{"formula": "InSn2Se3", "sg": "I4/mmm", "xc": "r2SCAN+rVV10", "In 5s PDOS per atom integrated over occupied states": 1.4, "barycentre of the filled part of the In 5s band referenced to the Fermi energy [eV]": -4.51, "In 5p PDOS per atom integrated over occupied states": 1.4, "Sn 5s PDOS per atom integrated over occupied states": 1.9, "barycentre of the filled part of the Sn 5s band referenced to the Fermi energy [eV]": -6.27, "Sn 5p PDOS per atom integrated over occupied states": 1.8}
{"formula": "Y3Ir2Sn4", "sg": "C2/m", "xc": "DFT (r2SCAN)", "plasma energy ħω_p [eV]": 2.82, "root mean square (RMS) electron velocity on the Fermi surface [×10⁵ m/s]": 4.26, "figure of merit ρ_0λ [×10⁻¹⁶ Ω m²]": 28.5, "minimum unscreened plasma frequency [eV]": 2.12, "maximum Drude plasma frequency [eV]": 3.21, "ρλ product along the best axis [×10⁻¹⁶ Ω m²]": 21.8}
{"formula": "39H-SiC", "xc": "DFT (r2SCAN)", "Si 3p PDOS per atom integrated over occupied states": 2.0, "C 2p PDOS per atom integrated over occupied states": 3.8, "VBM-referenced center of mass of the occupied C 2p partial DOS [eV]": -3.72}
{"formula": "Sc5InGe2", "sg": "I4/mcm", "xc": "DFT (r2SCAN)", "shortest Sc–Ge bond length [Å]": 2.73, "shortest Sc–In bond length [Å]": 3.10}
{"formula": "LaRhSb", "sg": "I4_1md", "xc": "r2SCAN+rVV10", "shear modulus μ [GPa]": 28.2, "modulus of elasticity [GPa]": 77.4, "Poisson's ratio": 0.37, "density [g/cc]": 8.10, "B [GPa]": 99.2, "universal anisotropy index (5G_V/G_R + K_V/K_R − 6)": 0.09}
{"formula": "CaYCu2Ge2", "sg": "P-3m1", "xc": "DFT (r2SCAN)", "copper electric field gradient (V_zz) [×10²¹ V/m²]": 4.77, "EFG asymmetry parameter η at the Cu site": 0.00, "Cu quadrupolar coupling magnitude [MHz]": 25.4, "highest ν_NQR(Cu) [MHz]": 12.7, "germanium electric field gradient (V_zz) [×10²¹ V/m²]": -1.45, "EFG asymmetry parameter η at the Ge site": 0.00}
{"formula": "ordered Rb1.5Li0.5TcO4", "sg": "P-3m1", "xc": "DFT (r2SCAN)", "total magnetic moment per atom [Bohr magnetons per atom]": 0.00}
{"formula": "SrGeS3", "sg": "C2/m", "xc": "r2SCAN+rVV10", "incompressibility [GPa]": 41}
{"formula": "CaMo2O(PO4)2", "sg": "Pnma", "xc": "r2SCAN+U", "Mo 4d PDOS per atom integrated over occupied states": 4.0, "VBM-referenced center of mass of the occupied Mo 4d partial DOS [eV]": -2.98, "P 3p PDOS per atom integrated over occupied states": 1.0, "VBM-referenced center of mass of the occupied P 3p partial DOS [eV]": -7.14, "O 2p PDOS per atom integrated over occupied states": 5.1, "VBM-referenced center of mass of the occupied O 2p partial DOS [eV]": -4.77}
{"formula": "CaMg2OsH8", "sg": "P-3m1", "xc": "DFT (r2SCAN)", "average Bader volume of Ca [Å³]": 14.0, "average Bader volume of Mg [Å³]": 5.6, "average Bader volume of Os [Å³]": 19.5, "average Bader volume of H [Å³]": 8.9}
{"formula": "NaRuO2", "sg": "C2/m", "xc": "DFT (r2SCAN)", "transport spin polarization [%]": -100}
{"formula": "TiNb3", "sg": "P4/mmm", "xc": "DFT (r2SCAN)", "titanium electric field gradient (V_zz) [×10²¹ V/m²]": 0.66, "EFG asymmetry parameter η at the Ti site": 0.15, "Ti quadrupolar coupling magnitude [MHz]": 3.94, "highest ν_NQR(Ti) [MHz]": 0.842}